Computed values

elementary step CH3CC* → CH2CC* + H* at the Al/Co-terminated (110) surface of CoAl; rev-vdW-DF2 (remark: not checked against measurements); ΔE of reaction with adsorbates at infinite separation: 0.12 eV
chlorine-terminated Si(001)-2×1 surface, reaction H2(g) + Cl* → H* + HCl(g) (exchange with a surface group; the two bonds swap partners) at a surface Ge atom next to Si, 2.36 nm² cell; HSE06-D3(BJ)//r2SCAN+rVV10 with a CCSD(T) cluster correction (remark: not checked against measurements; other bonds change too); reaction energy from separated reactants to separated products: 0.48 eV; reaction energy from separated reactants to adsorbed products, before desorption: 0.32 eV; E_des of the gaseous product: 0.16 eV
decomposition of surface-bound MoOCl to surface-bound MoO and chlorine adatom on Mo(321); optB88-vdW//rev-vdW-DF2 (remark: this method puts whole depositions too far uphill); ΔE of reaction with adsorbates at infinite separation: -0.42 eV
the reaction SiCHCH2* → CH2CH* + Si* on Cu(111); r2SCAN+rVV10//rev-vdW-DF2 (remark: not checked against measurements); ΔE of reaction with adsorbates at infinite separation: 0.77 eV
the reaction (Cp)* → cyclo[CCHCHCHCH]* + H* on Ni-terminated δ-Ni2Si(100) (axes b < a < c); r2SCAN+rVV10//rev-vdW-DF2 (remark: not checked against measurements); ΔE of reaction with adsorbates at infinite separation: 0.50 eV
Al(CH3CH(CH2)CH3)3F* → Al(CH3CH(CH2)CH3)2F* + CH3CH(CH2)CH3* on the Al/Rh-terminated RhAl(110) surface; optB88-vdW//rev-vdW-DF2 (remark: this method puts whole depositions too far uphill); ΔE of reaction with adsorbates at infinite separation: -0.55 eV
amorphous SiO2 with 4.1 OH per nm², reaction O-H* + HfCp(NMe2)3 → O-Hf(C5H5)(NMe2)2* + HNMe2 (HfCp(NMe2)3 = (cyclopentadienyl)tris(dimethylamido)hafnium) at a full inhibitor layer of butanoic acid (bound by nPrCOOH + OH* → C4H7O2* + H2O; 3.4 per nm²), less one molecule per cell,, 1.45 nm² cell; HSE06-D3(BJ)//r2SCAN+rVV10 (remark: not checked against measurements; one patch of a glass that a learned potential made; the separated products may be too high; the slab has a lower form); reaction energy from the separated reactants to the separated products: -1.75 eV
the reaction cyclo[C(CH)CCHCHCH]* → cyclo[C(C)CCHCHCH]* + H* on Al/Sc-terminated Al3Sc(111); optB88-vdW//rev-vdW-DF2 (remark: not checked against measurements); ΔE of reaction with adsorbates at infinite separation: 0.47 eV
the reaction Rh(CH3)Cl2* → RhCl2* + CH3* on Rh(111); RPBE//rev-vdW-DF2 (remark: this method puts whole depositions too far uphill); ΔE of reaction with adsorbates at infinite separation: 0.02 eV
AlH(CH3)2Cl* + TiCl3* ⟶ Al(CH3)2Cl* + TiHCl3* step at the Al-terminated γ-TiAl (110) slab; rev-vdW-DF2 (remark: this method puts whole depositions too far uphill; a bond is so stretched that an adsorbate may be little more than its pieces); ΔE of reaction with adsorbates at infinite separation: -0.47 eV
dissociation of adsorbed SiClF3 into SiF3* and Cl* on Si-terminated TaSi2(10-12); optB88-vdW//rev-vdW-DF2 (remark: not checked against measurements); ΔE of reaction with adsorbates at infinite separation: -0.80 eV
reaction Ru(Me-amd)(CO)* → Ru(Me-amd)* + CO* on Ru(0001), Me-amd: N,N'-dimethylacetamidinate; RPBE//rev-vdW-DF2 (remark: this method puts whole depositions too far uphill); ΔE of reaction with adsorbates at infinite separation: 0.23 eV
cyclo[CH(O)CHCHCHCH]* → C5H5* + O* on the Ir(211) surface; optB88-vdW//rev-vdW-DF2 (remark: not checked against measurements); ΔE of reaction with adsorbates at infinite separation: -0.87 eV
reaction H2* + F* → HF* + H* on Si-terminated hexagonal MoSi2(10-11); RPBE//rev-vdW-DF2 (remark: not checked against measurements); ΔE of reaction with adsorbates at infinite separation: 0.58 eV
reaction CO* → C* + O* on Si-terminated C49-TiSi2(021) (axes a < c < b); rev-vdW-DF2 (remark: not checked against measurements); ΔE of reaction with adsorbates at infinite separation: -1.69 eV
hydroxylated m-ZrO2(-111) with 4.5 bridging OH/nm², reaction O-H* + Hf(MeCp)2Me(OMe) → O-Hf(MeCp)2Me* + MeOH (Hf(MeCp)2Me(OMe) = methoxo(methyl)bis(methylcyclopentadienyl)hafnium), 1.33 nm² cell; optB88-vdW//r2SCAN+rVV10 (remark: not checked against measurements); ΔE, separated reactants → adsorbed products: -1.79 eV; reaction energy from the separated reactants to the separated products: -0.98 eV; product desorption energy: 0.81 eV
clean InP(110), reaction Te (adatom) + P (top layer) → Te (top layer) + P (adatom) (an adatom's exchange into the top layer), 1.47 nm² cell; r2SCAN+rVV10 (remark: not checked against measurements); energy of the products relative to the reactants: 0.61 eV; ΔEr to the product at the lowest-energy site found: 0.47 eV
a-SiCN:H (21 at.% H, Si46N32C26H28), reaction Si-H + HF → Si-F + H2 of one molecule with one Si-H bond, at one 1.48 Å bond picked for a low product, with the attacked Si bonded to 1 H and 3 N, and the leaving H to 1 Si; r2SCAN on r2SCAN+rVV10 geometries (remark: the same calculation in r2SCAN+rVV10 missed its lab check on reaction energies; the glass is a bond-switching model; this glass's gap and easiest reactions may be those of defects); energy change on reaction (starting from the free gas and the empty glass, by-product lost to the gas phase, negative if energetically favoured): -1.54 eV
Si(100)-(2×1), with one H on each dimer atom, reaction SiHCl3 → SiHCl2* + Cl* (opening one of the surface's Si-Si bonds), 1.18 nm² cell; ωB97M-V//r2SCAN+rVV10 (remark: not checked against measurements); ΔE, separated reactants → adsorbed products: -0.12 eV
dissociation of adsorbed CH3N(CH3)CH2CHNCH3 into CH3N(CH3)CH2CNCH3* and H* on Si-terminated CoSi2(111); RPBE//rev-vdW-DF2 (remark: not checked against measurements); ΔE of reaction with adsorbates at infinite separation: -0.18 eV
surface reaction CH3CHC(a) → CH2CHC(a) + H(a) on the N termination of ε-TaN(10-11); r2SCAN+rVV10//rev-vdW-DF2 (remark: not checked against measurements); ΔE of reaction with adsorbates at infinite separation: -0.97 eV
splitting of chemisorbed SiClF3 into adsorbed SiClF2 and a fluorine adatom on Si-terminated WSi2(112) with the tetragonal structure; r2SCAN+rVV10//rev-vdW-DF2 (remark: not checked against measurements); ΔE of reaction with adsorbates at infinite separation: -1.19 eV
amorphous SiOₓ with x = 1.75 (modelled as Si40O70), reaction Si-O + NH3 → Si-NH2 + H-O of one molecule with one Si-O bond, at one 1.63 Å bond picked for a low transition state, with the attacked Si bonded to 4 O, and the leaving O to 2 Si at an angle of 137° to the bond; rev-vdW-DF2 on r2SCAN+rVV10 geometries (remark: the same calculation in r2SCAN+rVV10 missed its lab check on reaction energies; the glass is a bond-switching model); E(product) − E(empty glass) − E(free molecule): 0.06 eV
dissociation of adsorbed CHC into C2* and H* on Si-terminated NiSi2(111); RPBE//rev-vdW-DF2 (remark: not checked against measurements); ΔE of reaction with adsorbates at infinite separation: 0.55 eV
amorphous HfO2 with 6.7 OH per nm², reaction MoF6 → MoF5* + F* (with one of the surface's O pulled off it and onto the Mo in the product's settled form), 1.19 nm² cell; rev-vdW-DF2//r2SCAN+rVV10 (remark: not checked against measurements; one patch of a glass that a learned potential made; other bonds change too); annealed-surface reaction energy, separated reactants to adsorbed products: -2.69 eV
surface reaction cyclo[CH(SiCl3)CHCHCHCH](ads) → Cp(ads) + SiCl3(ads) on Si-terminated TiSi(210) (b < c < a setting); rev-vdW-DF2 (remark: not checked against measurements); ΔE of reaction with adsorbates at infinite separation: -1.83 eV
surface reaction CHCHCH2O* + O* ⟶ CCHCH2O* + OH* on the Co(0001) slab; optB88-vdW//rev-vdW-DF2 (remark: not checked against measurements); ΔE of reaction with adsorbates at infinite separation: 0.02 eV
bare TiN(100) slab, reaction MeSH → CH3S* + H* (by C-H scission, with the H going to the surface's N; MeSH = methanethiol), 1.16 nm² cell; r2SCAN+rVV10 (remark: not checked against measurements); ΔE, separated reactants → adsorbed products: 0.17 eV
bare GaN(10-10), etch step *NH2 + *NH → *N + NH3(g) (NH3 forming from NH2 and a neighbouring NH; once the site has reacted with 3 HCl), 0.99 nm² cell; RPBE//r2SCAN+rVV10 (remark: not checked against measurements; the initial surface may have a lower form); rxn energy (to sep. products): 2.86 eV; reaction energy (to the adsorbed products, before desorption): 2.31 eV
glassy AlN, reaction Al-N + NH3 → Al-NH2 + H-N of one molecule with one Al-N bond, at one 2.06 Å bond picked as typical, with the attacked Al bonded to 4 N, and the leaving N to 5 Al at angles of 90°, 96°, 110° and 154° to the bond; PBE0-D3(BJ) on r2SCAN+rVV10 geometries (remark: the same calculation in r2SCAN+rVV10 missed its lab check on reaction energies; a learned potential made the glass; other bonds change too; the search is unsure in glasses with a metal; the molecule falls apart with no barrier; includes a lasting rearrangement of the glass); E(product) − E(empty glass) − E(free molecule): 2.63 eV
amorphous MoO3 with 4.1 OH per nm² (a model of molybdenum's native oxide), reaction Mo(NMe2)4 → Mo(NMe2)3* + NMe2* (with one of the surface's O pulled off it and onto the Mo; Mo(NMe2)4 = tetrakis(dimethylamido)molybdenum), 1.46 nm² cell; HSE06-D3(BJ)//r2SCAN+rVV10 (remark: not checked against measurements; one patch of a glass that a learned potential made); ΔE, separated reactants → adsorbed products: -3.43 eV
dissociation of adsorbed MoOCl2 into MoOCl* and Cl* on Si-terminated Mo5Si3(110); optB88-vdW//rev-vdW-DF2 (remark: this method puts whole depositions too far uphill); ΔE of reaction with adsorbates at infinite separation: -0.17 eV